Computed values

compound  system  method  remark  spin-up minus spin-down s-electron count in the atomic PAW sphere [electrons]  p component of the local spin magnetization in the PAW sphere [electrons]  nd↑ − nd↓ in the atom's PAW sphere [electrons]
low-density a-InGaZnO4 (ρ = 5.24 g/cm³)  In atom (neighbours O at 2.04, 2.11, 2.16 and 2.51 Å; nearest metal Zn at 3.05 Å; 1.94 Å from the defect) with the most spin in its sphere at an O vacancy with one H 4.1 Å away (charge 0; as H on metal; the missing O was bonded to 2 In and 1 Zn; the metals nearest to the vacant site are In at 1.8 Å, In at 1.9 Å, Zn at 2.2 Å, Zn at 2.5 Å and In at 3.5 Å)  HSE06 on r2SCAN geometries  a learned potential made the glass; this form is never the stable one in HSE06  0.100  0.064  0.011